Simulation summary

Compound; Space group; Case; Theory; Remark; Surface energy [J/m2]
Mo3IrPt2(100) surface; #10; 14.6 Å thick layer; MACE-MPA-0 (machine-learned potential); -; 2.4
Ti3AlO(110) surface; #63; 8.7 Å thick layer; HSEsol; doubtful: it includes the strain energy of another functional's geometry; 2.4
Ti3Pt2PdZn2Al(010) surface; #38; 19.3 Å thick layer; LDA; doubtful: it includes the strain energy of another functional's geometry; 2.8
TaNi5(100) surface; #65; 3.6 Å thick layer; PET-OMat-S (machine-learned potential); -; 2.4